Calculated properties

Task: estimate the r²SCAN+rVV10 result for a Cl atom (bonded to Ga of the surface; accepting 3 H bonds from O) of reacted HCl (split into Cl (on Ga) and H (on O)) on (010)-oriented β-Ga2O3 with a hydroxylated surface (terminal OH: 5.8 × 10¹⁴ cm⁻², bridging OH: 5.8 × 10¹⁴ cm⁻²) (surface coverage 0.73 nm⁻²) (remark: other products may be lower).
Answer: bond length Cl-Ga (to the surface) 2.45 Å, shortest hydrogen-bond length from H to its acceptor (accepted from O) 2.22 Å and height above the adsorbate-free surface's top heavy atom 0.1 Å